tungsten diphosphide (C2/m, No. 12), neutral interstitial P, 36-atom cell, W-rich by DFT (r2SCAN) => energy of formation 5.1 eV
Al3Co4Fe (P4/mmm, No. 123), neutral Fe vacancy, 32-atom cell, from the pure elements by TM (remark: doubtful: it includes the strain energy of another functional's geometry) => energy of formation 2.8 eV
SnPd6Ba2P (R-3m, No. 166), neutral Sn-on-Pd antisite defect, 30-atom cell, from the pure elements by PET-OMAD-S (machine-learned potential) => energy of formation 0.6 eV
HgZn3STe3 (P3m1), neutral Hg-on-S antisite, 32-atom cell, from the pure elements by TM (remark: doubtful: it includes the strain energy of another functional's geometry) => energy of formation 2.9 eV
Ta2Zr (Fd-3m, No. 227), neutral Ta vacancy, 24-atom cell, Ta-rich by r²SCAN+SOC (remark: doubtful: it includes the strain energy of another functional's geometry) => energy of formation 1.7 eV
W3ZrHf2C6 (C2/m, No. 12), neutral Zr-on-Hf antisite defect, 24-atom cell, from the pure elements by DFT (PBEsol) => energy of formation 0.1 eV
K4Ag2SbBi (Amm2, No. 38), neutral Bi vacancy, 32-atom cell, from the pure elements by AM05 (remark: doubtful: it includes the strain energy of another functional's geometry) => energy of formation 2.4 eV
Al11FeLa (P-1, No. 2), neutral Al vacancy (next to 10 Al), 26-atom cell, from the pure elements by r²SCAN-L (remark: doubtful: it includes the strain energy of another functional's geometry) => energy of formation 0.2 eV
SrAc2S2H4 (I4/mmm), neutral S interstitial, 45-atom cell, from the pure elements by hybrid DFT (HSE06) (remark: doubtful: it includes the strain energy of another functional's geometry) => energy of formation -1.3 eV
AuSnSb2 (I-42d), neutral Au-on-Sb antisite, 32-atom cell, from the pure elements by DFT (PBEsol) => energy of formation 0.9 eV
Sn2ZnCa4 (R-3m, No. 166), neutral Sn-on-Zn antisite defect, 28-atom cell, from the pure elements by DFT (r2SCAN) => energy of formation 0.3 eV
Au3K2CsSb2 (R-3m, No. 166), neutral K vacancy, 32-atom cell, from the pure elements by hybrid DFT (HSE06) (remark: doubtful: it includes the strain energy of another functional's geometry) => energy of formation 2.0 eV
Hf3SrN4 (P63/mmc, No. 194), neutral interstitial N, 48-atom cell, from the pure elements by SevenNet-l3i5 (machine-learned potential) => energy of formation 1.7 eV
Pt4LaCa (F-43m, No. 216), neutral Ca-on-La antisite defect, 24-atom cell, from the pure elements by DFT (PBEsol) => energy of formation 0.6 eV
Ge3Si11C2 (P1, No. 1), neutral Si vacancy (site 9 of 11), 32-atom cell, from the pure elements by DFT (PBEsol) (remark: doubtful: it relaxed to a cell whose proportions differ from the given one's by over 8%) => energy of formation 1.3 eV
LaNiRhSn2 (P4/nmm), neutral Ni vacancy, 30-atom cell, from the pure elements by DFT (r2SCAN) => energy of formation 0.8 eV
Cu2LaO4 (I41/a, No. 88), neutral O vacancy, 28-atom cell, from the pure elements by hybrid DFT (HSE06) (remark: doubtful: it includes the strain energy of another functional's geometry) => energy of formation 1.3 eV
Ta2SrK2O7 (I4/mmm, No. 139), neutral O vacancy (site 3 of 3), 24-atom cell, from the pure elements by DFT (r2SCAN) => energy of formation 6.8 eV
Bi2RuSc6 (P-62m, No. 189), neutral Ru-on-Bi antisite defect, 27-atom cell, from the pure elements by DFT (PBEsol) => energy of formation 1.4 eV
NbZrGe2Sb2 (P4mm, No. 99), neutral Zr-on-Ge antisite defect, 24-atom cell, from the pure elements by rev-vdW-DF2 => energy of formation 1.5 eV
Cu5Pd4 (Immm, No. 71), neutral Cu-on-Pd antisite defect, 27-atom cell, Cu-rich by DFT (LDA) (remark: doubtful: it includes the strain energy of another functional's geometry) => energy of formation 0.0 eV
CaRu2O6 (P-31m), neutral Ca-on-Ru antisite, 27-atom cell, from the pure elements by DFT (PBEsol) (remark: doubtful: a missing or small moment may come from starting with too little spin, or none) => energy of formation -2.0 eV
ZrCa6Se8 (Fm-3m, No. 225), neutral Se vacancy (5-fold site), 30-atom cell, from the pure elements by DFT (PBEsol) => energy of formation 4.2 eV
Sn5In3 (Pmmm, No. 47), neutral interstitial Sn, 32-atom cell, Sn-rich by BEEF-vdW (remark: doubtful: it includes the strain energy of another functional's geometry) => energy of formation 2.2 eV
Ni12PtFe3 (Pmmm, No. 47), neutral Fe-on-Ni antisite defect (site 4 of 5), 32-atom cell, from the pure elements by DFT (r2SCAN) => energy of formation -0.1 eV
EuMn2As2 (P-3m1), neutral B interstitial, 30-atom cell, from the pure elements by DFT (PBEsol) => energy of formation 0.4 eV
RbSbTe2 (R-3m, No. 166), neutral F interstitial, 28-atom cell, from the pure elements by DFT (r2SCAN) => energy of formation -2.7 eV
TiNb2Ta3C6 (P1, No. 1), neutral C vacancy (site 5 of 6), 24-atom cell, from the pure elements by DFT (r2SCAN) => energy of formation 0.8 eV
Sn3Ge3STe5 (P1, No. 1), neutral S-on-Sn antisite defect (next to 2 S and 4 Te), 24-atom cell, from the pure elements by DFT (r2SCAN) => energy of formation 1.2 eV
W14NbTa (Cmmm, No. 65), neutral Ta-on-W antisite defect (site 4 of 6), 32-atom cell, from the pure elements by r²SCAN+SOC (remark: doubtful: it includes the strain energy of another functional's geometry) => energy of formation -0.4 eV
Mo2W5Ta (I4/mmm, No. 139), neutral W-on-Mo antisite defect, 32-atom cell, from the pure elements by PET-MAD-S 1.6 (machine-learned potential) => energy of formation 0.0 eV
CdZn7SeTe7 (Pm), neutral Te vacancy (site 3 of 7), 32-atom cell, from the pure elements by hybrid DFT (HSE06) (remark: doubtful: it includes the strain energy of another functional's geometry) => energy of formation 3.3 eV